compound; space group; functional; magnetization M [μ_B/atom]
Cr2AlC MAX phase; P63/mmc; r2SCAN; 0.00
KCN; Imm2, no. 44; r2SCAN; 0.00
Al₂PtMn; I4/mmm, no. 139; r2SCAN; 0.00
ZrO₂; Pnma, no. 62; r²SCAN+rVV10; 0.00